Calculated properties

## cubic boron monoarsenide (F-43m), pressurized to 3 GPa
PBE results
Poisson's ratio (Hill): 0.155
longitudinal sound speed in the polycrystalline material: 7.795 km s⁻¹
transverse acoustic velocity vT in polycrystalline form: 4.979 km s⁻¹
ΘD (elastic): 681.4 K
experiment: BAs (cubic, F-43m) at ambient pressure: Poisson's ratio = 0.22; BAs (zincblende, F-43m) at ambient pressure: Debye temperature = 800 K

## RbO2 (I4/mmm)
PET-OMAD-S (machine-learned potential) results
elastic stiffness c44: 1.36 GPa
Poisson's ratio (Hill): 0.382